Compound; Case; Method; Remark; Decadic logarithm of the complexation constant at 25 °C
formation of [Fe(NH2OH)(H2O)5]³⁺ from [Fe(H2O)6]³⁺ and NH2OH in water with loss of H2O; ligand, in any protonation state: hydroxylamine; PBE0-D3(BJ)/SMD//B3LYP-D4 with 12 explicit outer waters; "the same calculation in ωB97M-V/SMD missed its lab check; the method's mean absolute error on like measurements is 2.2 log units"; 6.6